First-principles data

With PBEsol+DMFT, we obtain for the Li-Rh-Al compound Li$_2$RhAl (#216) a long-time d-shell moment in the paramagnet (maximum over sites) of 0.042 μ_B, a max. instantaneous d moment of 1.050 μ_B and a quasiparticle mass enhancement 1/Z of 1.041. With PBEsol, we obtain for HgZn$_4$STe$_4$ (#44) an average electron effective mass of 0.07 m0. With HSE06, we obtain for gold on the platinum site in niobium platinum silicide (Nb$_2$PtSi$_2$) (#12) (sublattice concentration 1/6) an electronic DOS in a window of about ±0.4 eV centered on the Fermi energy of 0.313 states/eV per atom. With r2SCAN, we obtain for a (10$\bar{1}$1)-oriented surface of barium bismuth oxide (BaBi$_2$O$_6$) (#162) (3.7 Å thick film) an EA of 5.08 eV. With r2SCAN, we obtain for a neutral magnesium-on-tantalum antisite in magnesium tantalum nitride (Mg$_5$Ta$_3$N$_8$) (#166) (32 atoms per supercell) an electronic DOS in a window of about ±0.4 eV centered on the Fermi energy of 0.179 states/eV per atom. Calculations on lead on the gallium site (site 3 of 6) in Ga$_6$AlP$_3$As$_4$ (#8) (sublattice concentration 1/18) with PBEsol yield a substitutional energy of 1.92 eV. With rMS-RPBEl, we obtain for the (11-20) surface of Y2PdAs2 (P63mc) (6.4 Å film) (remark: doubtful: it includes the strain energy of another functional's geometry) a surface formation energy of 1.25 J/m^2. With mTASK, we obtain for niobium tin sulfide (NbSn$_3$S$_8$) (#10) an electronic DOS in a window of about ±0.4 eV centered on the Fermi energy of 0.162 states/eV per atom. Calculations on the (010) In$_2$Ga$_3$As$_3$Sb$_2$ surface (#8) (8.5 Å thick film) with r2SCAN yield a surface formation energy of 0.52 J/m^2. With r2SCAN, we obtain for the (11$\bar{2}$0) Ga$_4$BP$_5$ surface (#160) (7.4 Å thick film) an EA of 4.26 eV. With HSE06, we obtain for a neutral nickel vacancy defect in barium nickel silicide (BaNi$_2$Si) (#194) (32-atom simulation cell, with respect to the elemental phases) (remark: doubtful: it includes the strain energy of another functional's geometry) a formation energy E$_f$ of 1.06 eV. With HSE06, we obtain for sodium on the rubidium site in RbH$_3$O$_2$ (#36) (sublattice concentration 1/6) a substitutional energy of 0.37 eV. Calculations on a neutral iodine vacancy defect in Mo$_3$S$_3$I (#148) (28 atoms per supercell) with vdW-DF-C09 yield an electronic DOS in a window of about ±0.4 eV centered on the Fermi energy of 0.599 states/eV per atom. Calculations on La substituting for Hf in Hf2TiSe4Te2 (C2/m) (1 in 6) with r2SCAN yield an electronic DOS in a window of about ±0.4 eV centered on the Fermi energy of 0.242 states/eV per atom. With MACE-MPA-0+D3(BJ) (machine-learned potential), we obtain for Au4In4Te3Se5 (P1) an isotropic aggregate V$_S$ of 1.195 km s⁻¹ and a θ$_D$ from elastic constants of 128.5 K. Calculations on a (100)-oriented surface of W-Cr compound W$_5$Cr (#12) (9.3 Å thick film) with MS-B86bl yield a vacuum work function of 4.29 eV. Calculations on a (110)-oriented surface of iridium germanide (IrGe$_2$) (#225) (16.7 Å thick film) with r2SCAN yield a vacuum work function of 4.74 eV. Calculations on Rh substituting for Zn in rock-salt ZnO (Fm-3m) (1 in 16) with HSE06 (remark: doubtful) yield a computed maximum bandgap in the neighbourhood of the Fermi energy of 2.070 eV. As measured, undoped ZnO (phase not stated) has a band gap of 3.37 eV (intrinsic ZnO). With HSE06, we obtain for the Pt-Cu-Al compound Pt$_2$CuAl$_3$ (#115) an electronic DOS in a window of about ±0.4 eV centered on the Fermi energy of 0.318 states/eV per atom. Calculations on a (10$\bar{1}$0)-oriented surface of La-Sc-Pd-Ga compound LaScPd$_2$Ga$_2$ (#164) (11.5 Å thick film) with r2SCAN+SOC yield a vacuum work function of 4.32 eV. With PET-OMat-S (machine-learned potential), we obtain for a neutral Al vacancy (site 8 of 9) in Pt5NiAl9 (P3m1) (45-atom cell, from the pure elements) a formation energy E$_f$ of 2.43 eV. With HSE06, we obtain for a neutral Pb-on-Se antisite in Pb3SnS3Se (R3m) (32-atom cell) (remark: doubtful: the moment doesn't fit the electron count, so bands are partly filled on this k-mesh) a computed E$_{LUMO}$ − E$_{HOMO}$ of 0.000 eV, a net spin magnetisation per cell of 1.25 μ_B and a maximum local spin moment of 0.377 μ_B. Calculations on the Fe-Co-Ni-Pd compound Fe$_3$Co$_6$NiPd$_5$ (#8) with PBEsol yield a magnetization M of 1.39 μ_B/atom. With PBEsol, we obtain for iron on the lithium site in LiNbO3-type lithium metatantalate (sublattice concentration 1/8) a substitutional energy of 4.17 eV.